Calculations on a neutral tellurium-on-sulfur antisite defect (Te_{S}) in Zn4SSeTe2 (I-4, tetragonal) (32-atom cell, from the pure elements) with WC (remark: doubtful: it includes the strain energy of another functional's geometry) yield a formation energy of 1.25 eV.
Calculations on a neutral missing hafnium atom (V_{Hf}) (site 1 of 2) in CaHf4S8 (calcium hafnium sulfide) (R-3m, rhombohedral) (26-atom cell) with HSE06 (remark: doubtful) yield a density of states within about 0.4 eV of the Fermi level of 0.259 states/eV per atom.
With sX-LDA, we obtain for the (101) facet of PtSe (platinum selenide) (P42/m, tetragonal) (9.6 Å film) an ionization energy of 6.10 eV.
Calculations on Au7Ag5 intermetallic (C2/m, monoclinic) with PET-OMAD-S (machine-learned potential) (remark: without LO-TO splitting) yield a highest zone-center phonon of 162 cm⁻¹.
Calculations on zirconium incorporated on the gallium sublattice (Zr_{Ga}) (site 1 of 2) in gamma-gallium selenide (R3m, rhombohedral) (1 in 14) with r2SCAN+D3(BJ) yield a substitution energy of 0.82 eV.
Calculations on U2OsAl3 intermetallic (P63/mmc, hexagonal) with HSE06 yield a calculated band gap of 0.00 eV.
Calculations on Sc4SiGe3 (Cm) with r²SCAN yield a volume of 18.8 Å³ per atom.
Calculations on Cd substituting for Al (12-fold site) in CoAg2Al2 (I4mm) (1 in 10) with TM yield a density of states within about 0.4 eV of the Fermi level of 0.441 states/eV per atom, a spin polarisation near the Fermi level of -15.76 % and a largest spin moment on one atom of 0.857 μB.
Calculations on the (110) facet of cadmium cyanamide (CdCN2) (I-42d, tetragonal) (6.9 Å film) with WC yield an ionization energy of 6.04 eV.
With r²SCAN, we obtain for LaIrAl2 intermetallic (Cmcm, orthorhombic) a lattice constant a of 4.234 Å, a lattice constant b of 10.82 Å, a lattice constant c of 7.303 Å, a density of 7.647 g/cm³, a mean distance to the nearest neighbour of 2.650 Å and a shortest distance between two atoms of 2.561 Å.
With r2SCAN+rVV10, we obtain for the (100) facet of Cd5SSe4 (I-4m2, tetragonal) (6.4 Å film) an ionization energy of 5.87 eV.
With r²SCAN, we obtain for PtPd5 (C2/m) a shortest distance between two atoms of 2.746 Å.
With r²SCAN, we obtain for ruthenium incorporated on the molybdenum sublattice (Ru_{Mo}) in copper molybdate-III (P-1, triclinic) (1 in 4) (remark: not the ground state; doubtful) a substitution energy of 4.98 eV.
With PET-MAD-S 1.6 (machine-learned potential), we obtain for YScPt2Ag2 intermetallic (Pm, monoclinic) (remark: doubtful) an energy of mixing from YPtAg and ScPtAg in the Cmcm structure of 23.07 meV/atom.
Calculations on the (11-20) facet of CaCuZnAl intermetallic (R3m, rhombohedral) (8.5 Å film) with HSE06 yield a density of states within about 0.2 eV of the Fermi level of 0.398 states/eV per atom.
With PBEsol, we obtain for the (10-10) facet of CoNi2Ga6 intermetallic (P-3m1, trigonal) (3.5 Å film) a surface energy of 1.52 J/m².
Calculations on the (010) facet of rubidium metavanadate (RbVO3) (Pbcm, orthorhombic) (5.7 Å film) with PBEsol yield a surface energy of 0.22 J/m².
With HSE06, we obtain for a (010) film of Hf2TiIrO8 (about 10 Å thick ({110} on the underlying tetragonal axes), with S for the outermost O) a magnetic moment of 0.08 μB per atom.
With r²SCAN, we obtain for a neutral missing magnesium atom (V_{Mg}) (next to 10 Mg and 2 Zn) in Mg5Zn intermetallic (R32, rhombohedral) (48-atom cell, Zn-rich) a formation energy of 0.86 eV.
With HSE06, we obtain for a sheet of ZrP2O6F2 an ionization energy of 9.17 eV.
Calculations on the (10-10) surface of Sn3BiTe4 (R-3m) (5.3 Å film) with r²SCAN yield a surface energy of 0.16 J/m².
Calculations on the (10-10) facet of Y3Sb2S (P-3m1, trigonal) (3.6 Å film) with HSE06 yield a work function of 4.15 eV.
Calculations on the (010) facet of MgZn2S2Se (Imm2, orthorhombic) (11.8 Å film) with HSEsol yield an electron affinity of 3.48 eV.
Calculations on TiNb2Mo3 intermetallic (Cmm2, orthorhombic) with r2SCAN+SOC yield a density of states within about 0.2 eV of the Fermi level of 0.964 states/eV per atom.